wurtzite AlN (space group P63mc), Ga on Al's site next to S on N's site, charge 0, spin 1/2, about Cs symmetry, nucleus: S with 3 Al at 2.21 to 2.25 Å and 1 Ga at 2.36 Å, part of the defect, 2.36 Å from the atom with the most spin | DD-PBE0 on HSE06 geometries (remark: the isotropic part lacks core polarization) | isotropic ³³S hyperfine coupling a: -1.54 MHz | axial ³³S hyperfine coupling b (A∥ = a + 2b): -0.14 MHz
a-SiO₂, 1.4 free OH per square nanometre, ligand transfer O* + BBr3 → O-BBr2* + Br*, which hands Br to a top Si atom (originally bonded to 4 O), surface unit cell of 1.45 nm² | transition-state theory on ωB97M-V//r2SCAN+rVV10 (remark: not checked against measurements; one patch of a glass that a learned potential made; the site is in a strained three-membered ring; the surface is metastable, as it has a lower form) | log10 of the rate of crossing the barrier in s⁻¹ (from the gas at 1 Torr, per free site, 150 °C): 3.4 | log10 of the rate of crossing the barrier in s⁻¹ (from the gas at 1 Torr, per free site, 250 °C): 3.0 | log10 of the rate of crossing the barrier in s⁻¹ (from the gas at 1 Torr, per free site, 350 °C): 2.7 | log10 of the rate constant of crossing the barrier in s⁻¹ (from the adsorbed state, 150 °C): 8.3 | log10 of the rate constant of crossing the barrier in s⁻¹ (from the adsorbed state, 250 °C): 9.1 | log10 of the rate constant of crossing the barrier in s⁻¹ (from the adsorbed state, 350 °C): 9.6
interstitial hydrogen in amorphous indium titanium oxide (In:Ti = 5:1), averaged across samples | HISS (remark: a learned potential made the glass; not checked against measurements; single trapped electrons weren't searched, and may be lower in hybrids) | transition level below conduction band (+1/-1, between each charge's most stable site, counting only the hydride at -1): -0.56 eV | transition level below conduction band (+1/-1, between each charge's most stable site): -0.24 eV
amorphous In-Ga-Zn oxide (In:Ga:Zn = 4:1:1), O atom (bonded to 4 In; 2.75 Å from the defect) at interstitial H (charge -1; as a hydroxyl; nearest metals Zn at 2.5 Å, In at 2.5 Å, In at 2.7 Å, In at 2.8 Å and In at 3.0 Å) | r2SCAN (remark: such values missed their lab check; a learned potential made the glass; metals trap two of the electrons, and in HSE06 such forms are almost never as stable as charge +1; includes a lasting rearrangement of the glass) | quadrupole coupling C_Q of ¹⁷O: -1.53 MHz | field-gradient asymmetry η: 0.85
a shorted capacitor of polar (Pca21) Hf0.5Zr0.5O2 (001) between Ti-ended TiN(111) electrodes, 8 cation planes thick, ordered alloy, rock-salt TiN strained to fit the film, single domain, polarization counted from cubic fluorite, with Al in place of all the outermost cations and 1/2 O removed for each outermost cation at its top interface | PBEsol on r2SCAN+rVV10 geometries (remark: not checked against measurements; an interface reacted) | difference between the polarities in the two interfaces' mean electron barrier (polarized up minus down): -0.21 eV | energy difference between the polarities (polarized up minus down): -0.47 J/m²
SiH₂I* on Si-terminated C54-TiSi₂(111) precovered with 8.8 Si*/nm², 1.36 nm² surface supercell | RPBE//rev-vdW-DF2 (remark: the same calculation in rev-vdW-DF2 missed its lab check on clean surfaces) | formation energy (against SiH4(g), HI(g) and H2(g)): -0.81 eV | change in adsorption energy from the clean surface (positive if weaker): -0.02 eV
orthorhombic (Pca2_1) Hf₀.₅Zr₀.₅O₂(001) ferroelectric capacitor with Mo(110) electrodes at zero bias, 8 cation planes, ordered alloy, bcc Mo strained to fit the film, single-domain abrupt model, P vs cubic fluorite, top-interface electrode layer of Ru instead of Mo, P↑ toward the top | r2SCAN+rVV10 (remark: not checked against measurements; an electrode reconstructed) | out-of-plane polarization in the film's middle as a share of the bulk's: 114 %
β-Si3N4(0001) with 6.0 NH2 and 6.0 NH per nm², etch step (*N)2(*NH)SiCl + HCl(g) + H2O(g) → (*N)(*NH)SiCl2 + *NH + H2O(g) (HCl breaking the Si-N back bond (to *N), with H2O as the proton's relay), 1.50 nm² cell | r2SCAN+rVV10 (remark: a proton is already shared or passed in the adsorbed state) | zero-point correction to the activation barrier (from the adsorbed state): -0.03 eV | zero-point correction to the co-adsorption energy of both molecules before reaction: 0.24 eV
initially bare CoSi2(111), ending in a Si-Co-Si trilayer, after adsorbing 8.2 S per nm², 1.10 nm² cell | r2SCAN+rVV10 (remark: a rebuilt layer, which a real surface needn't reach; from a provisional projection) | mean ICOHP of the intact back bonds to Co before the modification (surface Si bonded to 1 S of the added atoms): -2.43 eV | mean ICOHP of the intact back bonds to Co after the modification (surface Si bonded to 1 S of the added atoms): -1.91 eV
Ir(EtCp)(cod) adsorbed on Ir(211) precovered with 7.7 O per nm², 1.82 nm² cell, cod: 1,5-cyclooctadiene | r2SCAN+rVV10//rev-vdW-DF2 (remark: the same calculation in rev-vdW-DF2 missed its lab check on clean surfaces) | adsorption energy (negative if bound): -2.73 eV
near-interface Ge dangling-bond defect backed by one Ge and two Si at SiO₂ on relaxed Si₀.₂₅Ge₀.₇₅(001), 0.9 Å into the Si0.25Ge0.75 from interface 1, total charge 0, reaction: Ge• + HF → Ge-F + H | r2SCAN+rVV10 + transition-state theory with a kT/h prefactor (remark: one path at one site in one model; the released atom ends up bonded, not free; an end point may not be fully relaxed; not checked against measurements) | log10 of the zero-point-corrected forward rate per second (at 125 °C): 0.7 | log10 of the zero-point-corrected forward rate per second (at 400 °C): 5.9
(0001) face of hexagonal-phase La₂O₃ after hydroxylation, with OH at an areal density of 10.0 nm⁻², Hf atom (in C7H12HfNO; bonded to O, N and 5 C, and to 3 O of the surface) of the adsorbed product of the step O-Hf(C5H5)(NMe2)2* + H2O → O-Hf(C5H5)(NMe2)(OH)* + HNMe2 (earlier: HfCp(NMe2)3 binds at O-H and loses NMe2 as HNMe2), adsorption density 0.83 nm⁻² | r2SCAN on r2SCAN+rVV10 geometries (remark: one of several forms of this termination; the surface is metastable, as it has a lower form; the product may have lower forms) | Bader charge of Hf (ground state): 2.51 e
cubic Y₂O₃, silicon substituting for yttrium (Si_Y), Y site type: 6 × O at mean 2.28 Å, spin polarization 0 μB at q = +1 and 1 μB at q = 0 | r2SCAN (remark: one charge is never the lowest (negative U); the host also self-traps holes; such values missed their lab check) | emission width at 0 K (hole capture at charge 0): 0.52 eV
substitutional Se at the Σ5(210)[001] symmetric tilt grain boundary in fcc Cu, areal density of 1 Se per 0.14 nm² of interface, extension normal to the interface at 0 K, in-plane cell vectors frozen, 30-site bicrystal, minimum width 3.6 Å, interfaces 12 Å apart, strain relative to the Se-free bicrystal length, tensile stress positive | RPBE | normal stress (at 0% strain): -5.7 GPa | normal stress (at 3% strain): -1.6 GPa | normal stress (at 6% strain): 1.9 GPa | normal stress (at 9% strain): 2.9 GPa
amorphous In-Ga-Zn oxide (In:Ga:Zn = 2:3:1), O atom (neighbours Ga at 1.89 Å (which has 3 O), Zn at 1.99 Å (4 O), Zn at 2.01 Å (4 O), Zn at 2.20 Å (5 O); 3.11 Å from the defect) at an O vacancy (charge +1; the missing O was bonded to 1 In and 2 Ga; nearest metals In at 1.4 Å, Ga at 2.0 Å, Ga at 2.4 Å, In at 3.3 Å and Zn at 3.5 Å) | LAK on r2SCAN geometries (remark: a learned potential made the glass; this form is never the stable one in HSE06) | net s spin on the atom (in its PAW sphere): 0.005 electrons | net p spin on the atom (in its PAW sphere): 0.060 electrons
NH₃* → NH₂* + H* on Rh(211) already carrying 9.4 × 10¹⁴ NH/cm², 1.07 nm² surface supercell | harmonic transition-state theory on r2SCAN+rVV10//rev-vdW-DF2 (remark: the same calculation in rev-vdW-DF2 missed its lab check on clean surfaces' barriers; the slab's lower magnetic state isn't used) | log10 of the forward rate constant in s⁻¹ (200 °C): 0.5 | log10 of the forward rate constant in s⁻¹ (300 °C): 2.4 | log10 of the forward rate constant in s⁻¹ (400 °C): 3.8 | log10 of the backward rate constant in s⁻¹ (300 °C, per site at unit coverages): 1.1 | log10 of the reaction probability per collision from the gas (300 °C, if the layer doesn't block it): -8.3
monoclinic Al₇BN₈ (space group Cm, monoclinic), gold substituting for boron (Au_B), alloy with ordered site occupancies | DD-RSH-CAM | distance from the Au atom to its nearest neighbour, N (charge -1): 2.17 Å | displacement of the Au atom from the lattice site (charge -1): 0.15 Å | distance from the Au atom to its nearest neighbour, N (charge -2): 2.26 Å | displacement of the Au atom from the lattice site (charge -2): 0.12 Å
perovskite BaTiO₃:La,Al (1 La_Ba + 1 Al_Ti per 8 f.u.), single quasirandom supercell with R3m symmetry at zero stress | r2SCAN+rVV10 (remark: not checked against measurements) | mean bond length of Al: 1.983 Å | shortest bond of Al: 1.980 Å | effective coordination number of Al: 6 | largest displacement of Al from its ideal site: 0.03 Å | largest displacement of O from its ideal site: 0.09 Å
aq. reaction producing CH₃COOH + SiF(OH)₂(OCH₂SiH₃) from CH₃C(O)OOH + SiF(OH)₂(CH₂SiH₃), pure water as a continuum only, non-dissociated solutes at 1 mol/L | ωB97M-V/SMD//B3LYP-D4 (remark: checked against only a few measurements) | Gibbs energy of reaction at 25 °C: -302.4 kJ/mol | electronic energy of reaction: -311.7 kJ/mol
In-Zn-O in the amorphous phase (In:Zn at. ratio 1:2), Zn atom (bonded to 4 O; 3.46 Å from the defect) at an O vacancy (charge +2; the missing O was bonded to 4 Zn; nearest metals Zn at 2.0 Å, Zn at 2.1 Å, Zn at 2.3 Å, Zn at 2.5 Å and Zn at 3.5 Å) | HSE06 on r2SCAN geometries (remark: such values missed their lab check; a learned potential made the glass; includes a lasting rearrangement of the glass) | quadrupole coupling C_Q of ⁶⁷Zn: -24.4 MHz
amorphous-phase Al₂O₃ with a clean, unfunctionalized surface, etch step Cl2(g) → Cl (on 1 Al) + Cl (on 1 O), with the surface's Al-O formed (Cl2 breaking its Cl-Cl bond), 1.11 nm² supercell | r2SCAN+rVV10 (remark: one patch of a glass that a learned potential made) | highest occupied level of the slab (before the step, relative to vacuum): -7.20 eV | lowest unoccupied level of the slab (before the step, relative to vacuum): -2.90 eV | change in the cell's outward dipole (at the transition state, from the surface before the step): -0.37 e Å
stack of two identically oriented WSi₂N₄ monolayers in the AbBcBbA BcCaCcB arrangement, ε_biaxial = -2%, registry given bottom first, anions in caps | HSE06-D3(BJ) on r2SCAN+rVV10 geometries (remark: not checked against measurements) | electrostatic potential step (vacuum above minus below): 102.4 mV
monoclinic InGaZnO₄ (space group P2/m, monoclinic), zinc vacancy neighboring a gallium antisite on the zinc site (V_Zn–Ga_Zn), ordered-cation model, N↑ − N↓ equivalent to 1 μB at q = +2 and 0 μB at q = +1 | HSE06 (remark: one charge is never the lowest (negative U)) | mass-weighted displacement ΔQ between the charge states (+2/+1): 3.12 amu^½ Å | largest displacement of an atom between the charge states (+2/+1): 0.27 Å
cubic AlSb (space group F4̄3m, cubic), fully relaxed (111)[112̄] shear deformation | r2SCAN | true shear stress (at 1.4% shear strain): 0.37 GPa | true shear stress (at 3.5% shear strain): 0.89 GPa | true shear stress (at 7% shear strain): 1.67 GPa | true shear stress (at 10.5% shear strain): 2.36 GPa | true shear stress (at 14% shear strain): 2.93 GPa | true shear stress (at 17.5% shear strain): 3.42 GPa